Simulation summary

DFT (r2SCAN) gives the Te<sub>Si</sub>-Se<sub>Si</sub> associate in silicon (Si) (in its lowest form at each charge) a lowest principal value of the elastic dipole (positive if it expands the crystal) (charge +1, Fermi level at the valence band top) of 8.4 eV, a middle principal value of the elastic dipole (positive if it expands the crystal) (charge +1, Fermi level at the valence band top) of 8.4 eV and a highest principal value of the elastic dipole (positive if it expands the crystal) (charge +1, Fermi level at the valence band top) of 15.6 eV.

DFT (r2SCAN) predicts that 1L Al<sub>2</sub>Se<sub>2</sub>Te (α-In<sub>2</sub>Se<sub>3</sub> prototype, bottom→top Se-Al-Te-Al-Se) (in a form with sixfold metals and the middle anion centred (AbCaB), on its own relaxed lattice) (remark: not checked against measurements) has an energy relative to the polar form of 88.34 meV per 5-atom cell.

BEEF-vdW on rescaled rev-vdW-DF2 geometries predicts that outward O diffusion at W(110) (the most weakly bound atom of an adsorbed layer of 5.3 O atoms/nm² (3 per cell), with the others left on the surface, from its most stable site up to 2.15 Å deep to that on the surface) (remark: not checked against measurements; metastable, as a structure with another adatom moved lies lower; the saddle leads to a state with another adatom moved; not the effective barrier, as the route passes a lower minimum that would trap the atom) has an energy of the saddle point relative to the starting site (without zero-point energy) of 0.03 eV.

DD-RSH-CAM predicts that the point defect Au<sub>i</sub> in zinc telluride (ZnTe) has a distance from the Au atom to its nearest neighbour, Zn (charge +1) of 2.61 Å, a distance from the Au atom to its nearest neighbour, Zn (charge 0) of 2.67 Å and a distance from the Au atom to its nearest neighbour, Zn (charge -1) of 2.56 Å.

ωB97M-V/SMD//B3LYP-D4 predicts that intermediate no. 3 in the aqueous HF reaction that cleaves the Si-O bond of Si(OH)F<sub>2</sub>-OSiH<sub>3</sub>, a SiO<sub>2</sub> cluster model (1 further explicit water, etchant at 1 mol/L, associative path; at this point: adduct) has a Si-O Wiberg bond order (bond to the leaving group) of 0.40, an intrinsic atomic orbital charge on the central Si of 2.04 e and an intrinsic atomic orbital charge on the leaving O of -0.85 e.

PBEsol on r²SCAN geometries predicts that a single Pd atom inserted into an amorphous SiCN:H network with 39 at.% H (Fermi level at mid-gap) (remark: not checked against measurements; the glass is a bond-switching model) has a most stable charge state of 0.00 e.

harmonic transition-state theory on optB88-vdW//rev-vdW-DF2 predicts that the reaction Ru(tmm)(CO)3* → Ru(CH2C(CH)CH2)(CO)3* + H* on Al-terminated RuAl(100) precovered with 16.1 H per nm² (1.61 nm² cell, tmm: trimethylenemethane) (remark: the same calculation in rev-vdW-DF2 missed its lab check on clean surfaces' barriers; may be too fast, as any rise to the separated fragments isn't counted) has a log10 of the forward rate constant in s⁻¹ (200 °C) of 2.6, a log10 of the forward rate constant in s⁻¹ (300 °C) of 4.4 and a log10 of the forward rate constant in s⁻¹ (400 °C) of 5.8.

harmonic transition-state theory on RPBE//rev-vdW-DF2 predicts that the reaction Ni(CH2CHCH2)(Cp)* → Ni(CH2CHCH2)* + (Cp)* on Ni/Si-terminated NiSi(111) precovered with 2.6 H per nm² (1.16 nm² cell) (remark: the layer rearranges into a higher form than its reference, and a lower one may exist; the barrier may be too high, as the path starts above the reactants' lowest state; DFT didn't follow the whole path; may be too fast, as any rise to the separated fragments isn't counted; the reactant is unbound in this method, so this means little) has a log10 of the forward rate constant in s⁻¹ (200 °C) of 5.9, a log10 of the forward rate constant in s⁻¹ (300 °C) of 7.2 and a log10 of the forward rate constant in s⁻¹ (400 °C) of 8.1.

r²SCAN+rVV10 gives the etch step (*Ge)Si(OH)3 + HCl(g) → *GeH + SiCl(OH)3(g) (HCl breaking the last Si-Ge back bond) on Ge(111), with one H on each top Ge atom (1.25 nm² cell) a Si-Cl distance at the transition state (a bond that the reaction forms) of 2.90 Å, a Ge-H distance at the transition state (a bond that the reaction forms) of 1.85 Å, a Cl-H distance at the transition state (a bond that the reaction breaks) of 1.78 Å, a Si-Ge distance at the transition state (a bond that the reaction breaks) of 2.68 Å and a lower bound on the transition state's imaginary frequency of 643 cm-1.

DFT (r2SCAN) gives GaSb (F-43m) with Be on 3.12% of the Ga sites (5.5×10²⁰ cm⁻³) (periodic array of neutral dopants, at the undoped r2SCAN+rVV10 lattice, no spin-orbit coupling) (remark: the same calculation in HSE06 missed its lab check) a rise of the absorption edge of 0.523 eV, an optical effective mass of the holes of 0.324 m_e and a unscreened plasma energy of 1.53 eV.

PBEsol ΔSCF on HSE06 geometries predicts that an O atom (bonded to 2 Si at 1.62 to 1.71 Å with an angle of 167°; 3.8 Å from the defect's centre; 0.1 Å into the amorphous SiO2 from the interface) at a Si vacancy (charge -1; spin moment 1 μB; 3.4 Å into the Si0.75Ge0.25 from the interface) in a stack of SiO2 on Si0.75Ge0.25(001) strained to Si (remark: atoms' shifts narrowly missed their lab check; one small model of the interface; the alloy is an ordered stand-in; the mean of any spin-split line; atoms move off their sites; a bond of the stack has broken; the defect has rebonded away from its first site) has a core-level O 1s binding-energy shift (relative to the same atom without the defect) of -0.70 eV.

LAK on r²SCAN geometries gives a Zn atom (with a share of the trapped electrons; neighbours O at 1.97, 2.00 and 2.07 Å; nearest metal Zn at 2.51 Å; 1.81 Å from the defect) at an O vacancy (charge 0; the missing O was bonded to 4 Zn; nearest metals Zn at 1.6 Å, Zn at 1.8 Å, Zn at 1.8 Å, Zn at 2.2 Å and Zn at 2.7 Å) in amorphous In-Zn-O with In:Zn = 1:5 (remark: such values missed their lab check; a learned potential made the glass; it may ionize in a larger cell) a quadrupole coupling C_Q of ⁶⁷Zn of 9.9 MHz and a field-gradient asymmetry η of 0.66.

DFT (r2SCAN) gives an O atom (bonded to 1 In and 2 Ga; to 2 In and 2 Ga without the defect; 3.95 Å from the defect) at interstitial H (charge -1; as H on metal; nearest metals In at 1.8 Å, In at 2.0 Å, Ga at 2.7 Å, Ga at 2.9 Å and Ga at 3.0 Å) in amorphous In-Ga-O with In:Ga = 1:2 (remark: not checked against measurements; a learned potential made the glass; usually not the lowest form at this charge; without the cell's charged background, about 0.2 eV higher per unit of positive charge; with the core hole its sign may differ) an initial-state O 1s binding-energy shift (relative to its element's mean in the defect-free film) of -0.10 eV and an initial-state O 1s binding-energy shift (relative to the same atom without the defect) of -0.09 eV.

HSE06 ΔSCF on r²SCAN+rVV10 geometries gives a surface O atom (bonded to H and Al; accepting an H bond from O; level with the adsorbate-free surface's top heavy atom) beside reacted acetic acid (split into C2H3O2 (on Al) and H (on O)) on AlN(0001), with OH on three in four of the top Al atoms and H2O on the rest (coverage 1.00 per nm²) (remark: its lab check passed, but had no case like this; the slab has an unscreened polarization field; the surface is metastable, as it has a lower form; the slab's own field lowers the top's lines by roughly 0.55 eV against the substrate's; other products may be lower) a core-level O 1s binding energy (from the vacuum level of the adsorbate-free surface, calibrated to one measured line) of 536.14 eV.

DFT (r2SCAN) gives interstitial C next to interstitial F in 4H-SiC (P63mc) (4H polytype, charge -2, Cs symmetry, local vibrational mode: the only one found about its light atoms, mainly a stretch of C-C) (remark: further local modes may be missing) a harmonic wavenumber of 1309 cm-1, a harmonic wavenumber (¹³C in place of ¹²C at the defect's C) of 1285 cm-1 and a harmonic wavenumber (¹³C in place of ¹²C at a C 1.44 Å from the defect's C) of 1286 cm-1.

optB88-vdW//rev-vdW-DF2 gives an adlayer of CH3 on Al/Cu-terminated η2-CuAl(001) (axes b < c < a) (1.23 nm² cell) (remark: not checked against measurements) a mean adsorption energy per adsorbate (negative if bound) (0.8 per nm²) of -2.50 eV, a mean adsorption energy per adsorbate (negative if bound) (4.1 per nm²) of -2.42 eV, a mean adsorption energy per adsorbate (negative if bound) (5.7 per nm²) of -2.33 eV, a mean adsorption energy per adsorbate (negative if bound) (8.1 per nm²) of -2.22 eV and a mean adsorption energy per adsorbate (negative if bound) (8.9 per nm²) of -2.03 eV.

ωB97M-V//ωB97X-D3(BJ) gives the gas-phase dissociative ionization e⁻ + PMe2(tBu) → PMe2⁺ + tBu + 2 e⁻ (remark: not checked against measurements) a thermochemical threshold energy at 0 K of 10.58 eV.

hybrid DFT (HSE06) gives the point defect Fe<sub>i</sub> in baddeleyite-type hafnium oxide (net spin 3 μB at charge +1 and 2 μB at charge 0) a transition level above valence band (+1/0) of 4.73 eV and a transition level below conduction band (+1/0) of 0.99 eV.

DFT (r2SCAN) gives the point defect Ge<sub>Ta</sub> in tantalum nitride (TaN) (P-62m, No. 189) (the lowest of the inequivalent sites, rich limits set by the pure elements or spontaneous vacancies, ignoring other compounds) (remark: not checked against measurements; may not be converged with the cell's size) a solution energy (Ta-rich, Ge from bulk Ge) of 3.90 eV and a solution energy (N-rich, Ge from bulk Ge) of 1.20 eV.

r²SCAN+rVV10 predicts that free-standing wz-ZnO(0001) (bulk space group P6_3mc, thickness of 10 cation layers) (2×2 cell, with 1 × (O²⁻ added on the positive face and O²⁻ taken off on the negative face) per 36 Å² cell) (remark: not checked against measurements; the relaxation didn't fully converge) has a surface stress along the cell's 6.46 Å edge (positive if tensile) of 0.47 N/m, a surface stress perpendicular to the cell's 6.46 Å edge (positive if tensile) of 0.47 N/m and a magnitude of the shear surface stress along the cell's 6.46 Å edge of 0.01 N/m.

transition-state theory on CCSD(T)//PBE0-D3(BJ) predicts that the gas-phase reaction FeCp2 + HF → FeCpF + CpH (remark: not checked against measurements; a large T1 diagnostic; the products need a change of spin; the barrier from the reactants' complex may be much higher) has a log10 of the rate per molecule in s⁻¹ under 100 Pa of the co-reactant (200 °C) of -20.8.

r²SCAN ΔSCF on r²SCAN+rVV10 geometries predicts that an O atom (in C13H17O4Zr; bonded to C and O; accepting an H bond from O; one of 2 alike) of the adsorbed product of the step O-Zr(MeCp)2(OMe)* + O3 → O-Zr(MeCp)(OMe)(MeCpO3)* (earlier: Zr(MeCp)2Me(OMe) binds at O-H and loses Me as CH4) on α-cristobalite SiO<sub>2</sub>(101) slab with single (Q3) silanols at a coverage of 4.9 nm⁻² (coverage 0.61 per nm²) (remark: not checked against measurements; the product may have lower forms) has an initial-state part of the O 1s shift (relative to O bonded to O in gaseous O3) of -0.34 eV.

r²SCAN + T-matrix and Boltzmann transport gives the point defect Au<sub>i</sub> in gallium arsenide (GaAs) (charge +1, no free-carrier scattering, 1e20 defects/cm³) (remark: this method missed its lab check on dopants that give free carriers; the defect's scattering is probably a little low) a reduction of the lattice thermal conductivity at 300 K of 60 % and an added thermal resistivity at 300 K of 35 m K/kW.

r²SCAN+rVV10 predicts that a vacuum-separated Hf<sub>0.5</sub>Zr<sub>0.5</sub>O<sub>2</sub> (011) slab containing 8 cation planes and constructed from the non-centrosymmetric orthorhombic structure (space group Pca2_1) (polar axis c, Hf and Zr in alternate planes, with 3 × (O added as a peroxide) on each face per 37 Å² cell) (remark: not checked against measurements) has a polar displacement in the film's middle as a share of the bulk's (along the bulk's direction) of 58 %, a polar displacement of the cations relative to the anions in the film's middle (in-plane magnitude) of 0.181 Å and a polar displacement of the cations relative to the anions in the film's middle (toward the positive face) of 0.055 Å.

B3LYP-D4/C-PCM gives the fifth transition state in the aqueous cleavage of the Hf-O bond of Hf(OH)3-OHf(OH)3 (a cluster model of HfO2) by H3PO4 (2 further explicit waters, etchant at 1 mol/L, a path on which the metal first binds the new group; at this point: Hf-O breaks) a Hf-O distance (bond to the leaving group) of 3.235 Å and a magnitude of the imaginary frequency of 94 cm-1.

LAK on r²SCAN geometries predicts that an O atom (bonded to 1 In and 2 Ga at 1.88 to 2.16 Å) in amorphous In-Ga oxide (In:Ga = 1:1) (defect-free, quenched sample 5) (remark: such values missed their lab check; a learned potential made the glass) has a quadrupole coupling C_Q of ¹⁷O of 5.03 MHz.

optB88-vdW//rev-vdW-DF2 predicts that Al(N(CH3)2)3 adsorbed on Al/Sc-terminated Al3Sc(111) precovered with 5.4 I per nm² (2.03 nm² cell) (remark: the same calculation in rev-vdW-DF2 missed its lab check on clean surfaces; the surface itself rearranges; it binds differently on the clean surface) has a change in adsorption energy from the clean surface (positive if weaker) of 1.07 eV.

rev-vdW-DF2 with HSE06 band edges gives the point defect Mn<sub>i</sub> in cuprite (cuprous oxide) (with the pure elements as reservoirs) (remark: a lower state may be missing; the guest may have taken a host atom's site; not checked against measurements) a formation energy with Fermi level in mid gap of 1.51 eV and a most stable charge with Fermi level in mid gap of 1 e.

PBEsol on r²SCAN geometries gives cadmium diffusion by exchange with a vacancy in niobium (Nb) (Im-3m, No. 229) (on Nb's site, paired with a vacancy of Nb) (remark: the same calculation in r2SCAN missed its lab check on differences between solutes) an activation energy of diffusion with equilibrium vacancies of 3.32 eV and an activation energy of diffusion at a fixed vacancy concentration of 0.46 eV.

B3LYP-D4/C-PCM with no outer waters gives aqueous [Ir(C6H5N3)(H2O)5]³⁺ (octahedral, singlet, ligand bound by 1 ring N, protonated at ring N; ligand, in any protonation state: benzotriazole) a bond length from Ir to the ligand's ring N of 2.008 Å, a shortest bond length from Ir to water of 2.061 Å and a longest bond length from Ir to water of 2.097 Å.

r²SCAN+rVV10 on rev-vdW-DF2 geometries predicts that an ordered monolayer of the carboxylic acid C7H5F9O2 (R-COOH → RCOO* + H*, R = 1H,1H,2H,2H-perfluorohexyl, H* on a surface anion) on clean α-Al<sub>2</sub>O<sub>3</sub>(0001) surface (remark: this kind of calculation missed its lab check; at one density or more, includes a rearrangement of the surface; at one density or more, a surface atom has sunk, which raises the work function, and another form may be as low) has a packing density with the lowest energy per molecule (out of 2.04, 2.56 and 3.41) of 2.04 molecules/nm².

harmonic transition-state theory on r²SCAN+rVV10//rev-vdW-DF2 predicts that the reaction Ir(C2H4)2(Cp)* + H* → Ir(C2H4)2* + CpH* on Ir(211) (remark: the same calculation in rev-vdW-DF2 missed its lab check on barriers; an adsorbate's ring lies on the surface, and has nearly left its metal; a lower path, on which other bonds change too, may exist; the path's real top is probably higher; only an estimate, as no saddle converged) has a log10 of the forward rate constant in s⁻¹ (200 °C, per site at unit coverages) of -9.6, a log10 of the forward rate constant in s⁻¹ (300 °C, per site at unit coverages) of -5.6 and a log10 of the forward rate constant in s⁻¹ (400 °C, per site at unit coverages) of -2.8.